HISS run on 4H-silicon carbide (P6_3mc), pair made of substitutional Cl on the C site and substitutional vanadium on the Si site, on the quasi-cubic site of C and the quasi-cubic site of Si, net spin 1 μB at charge +3 and 2 μB at charge +2 finished: mass-weighted displacement ΔQ between the charge states (+3/+2) = 1.39 amu^½ Å, largest displacement of an atom between the charge states (+3/+2) = 0.17 Å